Computed values

(101) surface of α-cristobalite SiO$_2$ with 4.9 Q³ silanols/nm², band of the O-H stretch of weakly hydrogen-bonded OH bonded to Si (one mode per cell) at the reacting site before the step O-SiMe3* + SiH(NMe2)3 → O-SiH(NMe2)2* + SiMe3(NMe2) (earlier: SiMe3(NMe2) binds at O-H and loses NMe2 as HNMe2), 1.6 nm² cell / rev-vdW-DF2 (remark: such values missed their lab check in r2SCAN+rVV10) / harmonic wavenumber: 3535 cm-1